r2SCAN run on KO12Sb3Zn4 (R3), neutral missing oxygen atom finished: E_vac (most electronegative element) = 3.43 eV, change in total cell magnetization due to one vacancy = 0.00 μ_B